Calculated properties

PBEsol ΔSCF on r2SCAN+rVV10 geometries predicts that an O atom (bonded to C, and to Al of the surface; accepting an H bond from O) of intact adsorbed acetylacetone (enol) on bare (1-102) surface of α-Al2O3 (at a coverage of 0.82/nm²) (remark: at best metastable, as a reacted form is lower) has a BE(O 1s) relative to E_vac of the surface prior to adsorption (single-line experimental calibration) of 538.28 eV and an O 1s BE shift from the substrate signal of 2.15 eV. RPBE ΔSCF on r2SCAN+rVV10 geometries gives an O atom (bonded to C, and to Ru of the surface; one of 2 alike) of intact adsorbed Co(CO)3(NO) on adsorbate-free Ru(0001) (at a coverage of 0.99/nm²) (remark: its lab check passed, but had no case like this; partly dissociated, with a bond stretched by over 18%) an O 1s BE (vs. EF, one-point calibration to experiment) of 531.03 eV. HSE06 ΔSCF on r2SCAN+rVV10 geometries predicts that a surface O atom (bonded to 2 Zn, and to B of the adsorbate; 1.8 Å below the adsorbate-free surface's top heavy atom) beside reacted B2H6 (rearranged) on fluorinated wurtzite ZnO(10-10) (F coverage 11.9 nm⁻²) (at a coverage of 0.75/nm²) (remark: its lab check passed, but had no case like this; the surface is metastable, as it has a lower form; other products may be lower) has a BE(O 1s) relative to E_vac of the surface prior to adsorption (single-line experimental calibration) of 537.74 eV and an O 1s BE shift from the substrate signal of 0.49 eV. PBEsol ΔSCF on r2SCAN+rVV10 geometries gives a surface O atom (bonded to H and Si, and to In of the adsorbate; donating an H bond to O; 0.1 Å below the adsorbate-free surface's top heavy atom) beside the adsorbed product of the step O-InCl2* + Sb(SiMe3)3 → O-InCl(Sb(SiMe3)2)* + SiMe3Cl (earlier: InCl3 monomer binds at O-H and loses Cl as HCl) on silanol-terminated SiO2 (α-cristobalite, (101) face) with 4.9 single ≡Si–OH sites per nm² (at a coverage of 0.61/nm²) (remark: its lab check passed, but had no case like this; the product may have lower forms; less sure, as electrons probably drifted into a level that the hole pulls down) a BE(O 1s) relative to E_vac of the surface prior to adsorption (single-line experimental calibration) of 539.03 eV and an O 1s BE shift from the substrate signal of 1.09 eV. PBEsol ΔSCF on r2SCAN+rVV10 geometries gives an O atom (in C6H14O2Ti; bonded to C and Ti; one of 2 alike) of the adsorbed product of the step O-H* + O-Ti(OiPr)3* → (O)2Ti(OiPr)2* + iPrOH (earlier: Ti(OiPr)4 binds at O-H and loses OiPr as iPrOH) on amorphous InGaZnO4 surface at a coverage of 6.9 OH per nm² (at a coverage of 0.86/nm²) (remark: its lab check passed, but had no case like this; one small patch, and a learned potential made the glass; the surface is metastable, as it has a lower form; the product may have lower forms) a BE(O 1s) relative to E_vac of the surface prior to adsorption (single-line experimental calibration) of 535.84 eV and an O 1s BE shift from the substrate signal of 1.20 eV. r2SCAN ΔSCF on r2SCAN+rVV10 geometries gives an O atom (in O3Ru; bonded to Ru, and to P of the surface) of reacted RuO4 (split into O3Ru (on In and P) and O (on In and P)) on clean InP(110) (at a coverage of 0.68/nm²) (remark: its lab check passed, but had no case like this; other products may be lower) a BE(O 1s) relative to E_vac of the surface prior to adsorption (single-line experimental calibration) of 536.10 eV. r2SCAN ΔSCF on r2SCAN+rVV10 geometries gives a surface O atom (bonded to Ga, and to Ta of the adsorbate; 1.0 Å above the adsorbate-free surface's top heavy atom) beside reacted TaCl5 (split into Cl4Ta (on Ga and O) and Cl (on Ga)) on clean (010) surface of β-Ga2O3 (at a coverage of 0.73/nm²) (remark: its lab check passed, but had no case like this; the surface is metastable, as it has a lower form; other products may be lower) a BE(O 1s) relative to E_vac of the surface prior to adsorption (single-line experimental calibration) of 537.26 eV, an O 1s BE shift from the substrate signal of 0.92 eV, an O 1s core-level shift excluding final-state screening, relative to the same line of the substrate of 1.19 eV and a ΔBE_final(O 1s) vs. substrate peak of -0.27 eV. PBEsol ΔSCF on r2SCAN+rVV10 geometries gives an O atom (in C5MoO5; bonded to C and Mo) of reacted Mo(CO)6 (split into C5MoO5 (on Pt) and CO (on Pt)) on adsorbate-free Pt(111) (at a coverage of 0.94/nm²) (remark: its lab check passed, but had no case like this; other products may be lower) an O 1s BE (vs. EF, one-point calibration to experiment) of 530.97 eV. HSE06 ΔSCF on r2SCAN+rVV10 geometries predicts that an O atom (bonded to O and 3 Ti of the surface) of adsorbed atomic O on hydroxylated anatase TiO2(001), with 4.7 terminal OH per nm² (coverage 0.78 per nm²) (remark: the real surface's full reconstruction is left out; a bond of the surface opens; less sure, as electrons probably drifted into a level that the hole pulls down) has a BE(O 1s) relative to E_vac of the surface prior to adsorption (single-line experimental calibration) of 538.49 eV and an O 1s BE shift from the substrate signal of 2.74 eV. r2SCAN ΔSCF gives an added O atom (bonded to 6 Ti at 2.17 to 2.21 Å; 4.3 Å into the electrode from the electrode's outer plane) at O on N's site (4.3 Å into the electrode from the electrode's outer plane) in a stack of amorphous Al2O3 between TiN(001) electrodes with 5.2 more O per nm² (remark: atoms' shifts narrowly missed their lab check; one small model of the interface; the stack has a lower, rebuilt form) a Fermi-level-referenced O 1s binding energy (calibrated with one measured line) of 531.56 eV. r2SCAN ΔSCF on r2SCAN+rVV10 geometries predicts that an O atom (in O3Ru; bonded to Ru, and to Si and Ge of the surface; one of 2 alike) of reacted RuO4 (split into ORu (on Ge and Si), 2 × O (on Ge and Si) and O (on Si)) on bare Si0.5Ge0.5(100), with buckled dimers (p(2×2)) (coverage 0.82 per nm²) (remark: its lab check passed, but had no case like this; one random arrangement of the alloy; other products may be lower) has a BE(O 1s) relative to E_vac of the surface prior to adsorption (single-line experimental calibration) of 535.39 eV. HSE06 ΔSCF on r2SCAN+rVV10 geometries predicts that a surface O atom (bonded to 2 Zr, and to Hf of the adsorbate; 0.1 Å above the adsorbate-free surface's top heavy atom) beside the adsorbed product of the step Hf(NMe2)3* → Hf(NMe2)2* + NMe2* (earlier: Hf(NMe2)4 dissociates at its bond to NMe2) on bare (-111) surface of monoclinic ZrO2 (at a coverage of 0.75/nm²) (remark: its lab check passed, but had no case like this; the product may have lower forms) has a BE(O 1s) relative to E_vac of the surface prior to adsorption (single-line experimental calibration) of 535.22 eV and an O 1s BE shift from the substrate signal of 0.04 eV. HSE06 ΔSCF on r2SCAN+rVV10 geometries predicts that a surface O atom (bonded to 2 Hf, and to Si of the adsorbate; 0.1 Å above the adsorbate-free surface's top heavy atom) beside reacted SiMeCl3 (split into CH3Cl2Si (on Hf and O) and Cl (on Hf)) on bare (-111) surface of monoclinic HfO2 (at a coverage of 0.76/nm²) (remark: its lab check passed, but had no case like this; other products may be lower) has a BE(O 1s) relative to E_vac of the surface prior to adsorption (single-line experimental calibration) of 536.88 eV and an O 1s BE shift from the substrate signal of 1.40 eV. PBEsol ΔSCF on r2SCAN+rVV10 geometries predicts that a surface O atom (bonded to H and 3 In; donating an H bond to O; 0.9 Å below the adsorbate-free surface's top heavy atom) beside reacted acetylacetone (enol) (split into C5H7O2 (on In) and H (on O)) on fluorinated bixbyite In2O3(111) with a bridging fluorine density of 3.4 × 10¹⁴ cm⁻² (at a coverage of 0.56/nm²) (remark: its lab check passed, but had no case like this; other products may be lower) has a BE(O 1s) relative to E_vac of the surface prior to adsorption (single-line experimental calibration) of 537.54 eV and an O 1s BE shift from the substrate signal of 1.95 eV. r2SCAN ΔSCF on r2SCAN+rVV10 geometries predicts that a surface O atom (bonded to H and Si, and to Si of the adsorbate; donating an H bond to O; level with the adsorbate-free surface's top heavy atom) beside intact adsorbed SiCl2 on Si(100)-(2×1):H,OH with one of each on every dimer and all OH along the same edge of the row (at a coverage of 0.85/nm²) (remark: its lab check passed, but had no case like this; the surface is metastable, as it has a lower form; at best metastable, as a reacted form is lower) has a BE(O 1s) relative to E_vac of the surface prior to adsorption (single-line experimental calibration) of 537.72 eV. r2SCAN ΔSCF predicts that an O atom (bonded to 3 Hf at 2.01 to 2.22 Å; 2.5 Å from the defect's centre; 4.9 Å into the monoclinic HfO2(001) from the electrode's outer plane) at F on O's site (2.7 Å into the monoclinic HfO2(001) from the electrode's outer plane) in a stack of (001)-oriented monoclinic HfO2 between (001)-oriented Ti3AlC electrodes (remark: atoms' shifts narrowly missed their lab check; one small model of the interface; atoms move off their sites; the stack's own moments are left out; the oxide's binding energies are probably too high) has a Fermi-level-referenced O 1s binding energy (calibrated with one measured line) of 531.34 eV. RPBE ΔSCF on r2SCAN+rVV10 geometries gives an O atom (bonded to C and Ru, and to 2 Mo of the surface) of intact adsorbed Ru(acac)3 on adsorbate-free Mo(110) (at a coverage of 0.65/nm²) (remark: its lab check passed, but had no case like this; partly dissociated, with a bond stretched by over 18%; at best metastable, as a reacted form is lower) an O 1s BE (vs. EF, one-point calibration to experiment) of 531.74 eV. r2SCAN ΔSCF predicts that an O atom (bonded to 1 Si at 1.70 Å, 2 Hf at 2.19 to 2.28 Å and 1 Zr at 2.33 Å; bonded to the added Si; 4.4 Å into the orthorhombic Hf0.5Zr0.5O2 from the electrode's outer plane that the polarization points towards) at Si on Zr's site (3.5 Å into the orthorhombic Hf0.5Zr0.5O2 from the electrode's outer plane that the polarization points towards) in a stack of W(001)/Hf0.5Zr0.5O2 (orthorhombic)/W(001) + 6.0 O/nm² (remark: atoms' shifts narrowly missed their lab check; one small model of the interface; the stack has a lower, rebuilt form; atoms move off their sites; the oxide's binding energies are probably too high) has a Fermi-level-referenced O 1s binding energy (calibrated with one measured line) of 532.51 eV. LAK ΔSCF on r2SCAN geometries predicts that an O atom (bonded to 2 Ti at 2.14 to 2.33 Å and 3 Zr at 2.22 to 2.37 Å; 2.4 Å from the defect's centre; 1.5 Å outside the electrode's outer plane that the polarization points towards) at a Ti vacancy (in the electrode's outer plane that the polarization points towards) in a stack of orthorhombic Hf0.5Zr0.5O2 between TiN(111) electrodes (remark: atoms' shifts narrowly missed their lab check; one small model of the interface; atoms move off their sites; the stack's own moments are left out; the oxide's binding energies are probably too high) has a Fermi-level-referenced O 1s binding energy (calibrated with one measured line) of 531.25 eV. PBEsol ΔSCF on r2SCAN+rVV10 geometries gives an O atom (bonded to C; O-C 1.14 Å; one of 2 alike) of intact adsorbed dicobalt hexacarbonyl tert-butylacetylene on clean (0001) surface of β-Si3N4 (at a coverage of 0.67/nm²) (remark: its lab check passed, but had no case like this; the surface is metastable, as it has a lower form; partly dissociated, with a bond stretched by over 18%; at best metastable, as a reacted form is lower; a bond of the surface opens; less sure, as electrons probably drifted into a level that the hole pulls down) a BE(O 1s) relative to E_vac of the surface prior to adsorption (single-line experimental calibration) of 538.88 eV. PBEsol ΔSCF on r2SCAN+rVV10 geometries predicts that an O atom (bonded to O, and to Ta of the surface; one of 2 alike) of intact adsorbed O3 on structurally distorted (100)-oriented cubic TaN with a bare surface (at a coverage of 0.65/nm²) (remark: its lab check passed, but had no case like this; the thin slab distorts; the surface is metastable, as it has a lower form; the slab is probably too thin, so it may be 0.4 eV off; at best metastable, as a reacted form is lower) has an O 1s BE (vs. EF, one-point calibration to experiment) of 531.35 eV. PBEsol ΔSCF on r2SCAN+rVV10 geometries gives an O atom (in C4H10O2P; bonded to H and P, and to W of the surface) of reacted BuPO3H2 (split into C4H10O2P (on W) and OH (on W)) on adsorbate-free W(110) (at a coverage of 0.67/nm²) (remark: its lab check passed, but had no case like this; other products may be lower) an O 1s BE (vs. EF, one-point calibration to experiment) of 533.06 eV. PBEsol ΔSCF on r2SCAN+rVV10 geometries predicts that a surface O atom (bonded to 2 H and 3 Mg; donating 2 H bonds to O; 0.3 Å above the adsorbate-free surface's top heavy atom) beside reacted WF6 (split into F5OW (with O from the slab, with no bond to the surface) and F (on Mg)) on hydroxylated MgO(111), with 13.1 bridging OH per nm² (coverage 1.09 per nm²) (remark: its lab check passed, but had no case like this; other products may be lower) has a BE(O 1s) relative to E_vac of the surface prior to adsorption (single-line experimental calibration) of 536.29 eV and an O 1s BE shift from the substrate signal of 3.92 eV. PBEsol ΔSCF on r2SCAN geometries predicts that an O atom (bonded to 1 Mo at 1.93 Å and 1 Hf at 1.98 Å with an angle of 111°; 2.4 Å from the defect's centre; 2.0 Å into the monoclinic HfO2(010) from the electrode's outer plane) at interstitial H (4.1 Å into the monoclinic HfO2(010) from the electrode's outer plane) in a stack of (010)-oriented monoclinic HfO2 between (110)-oriented molybdenum electrodes with an additional 5.6 oxygen atoms per square nanometre (remark: atoms' shifts narrowly missed their lab check; one small model of the interface; includes a wider rearrangement of the stack; atoms move off their sites; the oxide's binding energies are probably too high) has a Fermi-level-referenced O 1s binding energy (calibrated with one measured line) of 529.79 eV. HSE06 ΔSCF on r2SCAN+rVV10 geometries predicts that an O atom (in OH; bonded to H, and to Si of the surface) of reacted H2O (split into OH (on Si) and H (on C)) on bare 4H-SiC(11-20) (coverage 0.93 per nm²) (remark: other products may be lower) has a BE(O 1s) relative to E_vac of the surface prior to adsorption (single-line experimental calibration) of 536.47 eV. HSE06 ΔSCF on r2SCAN+rVV10 geometries predicts that an O atom (in CHO2; bonded to C, and to Sn of the surface; one of 2 alike) of reacted HCOOH (split into CHO2 (on Sn) and H (on O)) on pristine rutile SnO2(110) (at a coverage of 0.78/nm²) (remark: its lab check passed, but had no case like this; other products may be lower) has a BE(O 1s) relative to E_vac of the surface prior to adsorption (single-line experimental calibration) of 538.93 eV and an O 1s BE shift from the substrate signal of 1.92 eV. r2SCAN ΔSCF on r2SCAN+rVV10 geometries predicts that an O atom (in O4Ru; bonded to Ru, and to Ga of the surface) of reacted RuO4 (split into O3Ru (on Ga and N) and O (on Ga)) on clean GaN(10-10) (at a coverage of 1.01/nm²) (remark: its lab check passed, but had no case like this; other products may be lower; less sure, as electrons probably drifted into a level that the hole pulls down) has a BE(O 1s) relative to E_vac of the surface prior to adsorption (single-line experimental calibration) of 535.26 eV.